According to r²SCAN, Ru substituted for Si at the (101) twin boundary in TiSi2 (C54 structure) (1.24 solute atoms per nm², with a the shortest axis and c the longest) (remark: not checked against measurements) has an E_seg at the most stable site vs. the same site type in bulk TiSi2 (negative if bound) of -1.10 eV.